Simulation summary

compound; system; theory; remark; result
otherwise H-covered Ge(110); reaction In(CH3)3(g) → In(CH3)2* + CH3* (dissociative adsorption) at two bonded surface atoms (bare Ge and bare Ge), 1.36 nm² cell; HSE06-D3(BJ)//r2SCAN+rVV10; r2SCAN+rVV10 missed its lab check on barriers; "transition-state energy relative to the adsorbed state 0.10 eV; TS energy vs. separated reactants -0.72 eV; reverse barrier 1.96 eV; Ea,overall (largest energy increase from any state to a later one) 0.10 eV"
amorphous SiO2 surface with 1.4 free OH/nm²; etch step (*O)3Si(OH) + HF(g) + HF(g) → (*O)2SiF(OH) + *OH + HF(g) (HF breaking the Si-O back bond, with a second HF as the proton's relay), at the Si that starts bonded to O at 1.62, O at 1.63, O at 1.65 and O at 1.66 Å, whose 1.66 Å bond breaks, 1.45 nm² cell; HSE06-D3(BJ)//r2SCAN+rVV10 with a ωB97M-V cluster correction; "r2SCAN+rVV10 missed its lab check on barriers; a higher saddle may lie on the way; one patch of a glass that a learned potential made; one site of one small amorphous model; the barrier may be largely the molecule's release from another site; the surface is metastable, as it has a lower form"; intrinsic activation barrier (referenced to the adsorbed reactants) 1.17 eV